La2WO6 [P2/c] by r²SCAN+SOC -> valence-band spin splitting 0.00 meV, coefficient α of the SOC-induced valence-band spin splitting 0.00 eV Å, spin-splitting energy ΔE (CB) 0.00 meV, coefficient α of the linear-in-k spin splitting in the conduction band 0.00 eV Å
Ti$_2$RuGe$_2$ [P4/mbm] by r²SCAN -> ΔH$_f$ -0.62 eV per atom
Ca$_8$Pd$_2$Sn [C2/m] by r²SCAN -> atomic volume 31.1 Å^3/atom
C$_4$HCl$_2$NO$_2$ [P2$_1$/c] by r²SCAN+rVV10 -> effective electron mass along c* 1.6 m0, electron m* (∥ b) 5.5 m0, a-axis electron effective mass 7.1 m0
Rb$_2$CuHgBr$_5$ [Cmc2$_1$] by r²SCAN+rVV10 -> average Bader charge of Rb 0.84 e, average Bader charge of Cu 0.53 e, average Bader charge of Hg 0.75 e, average Bader charge of Br -0.59 e
FrK2I3 [P-3m1] by r²SCAN+rVV10 shifted to the HSE06 gap -> refractive index in the long-wavelength limit 1.73, clamped-ion dielectric permittivity ε(∞) 3.00, real part of the complex refractive index at 589 nm 1.77, Δn(λ → ∞) 0.009, optical anisotropy Δn (589 nm) 0.011, constringence 27
CaCuGa5 [P4/mmm] by r²SCAN -> L* value 90, CIELAB a* (+ red, − green) -1, b* 1, CIELAB chroma 2
La$_2$Au$_4$Al$_3$Sn [P-4m2] by r²SCAN -> unscreened Drude plasma frequency ħω_p 5.04 eV, minimum unscreened ħω_p over polarizations 4.29 eV, lowest plasmon energy ħω_pl 12.53 eV, quasi-static Q$_{LSPR}$ (−ε$_1$/ε$_2$) at 633 nm 0.12, solar absorptivity of the opaque material 41 %, fraction of daylight transmitted by a 10-nm-thick film 26 %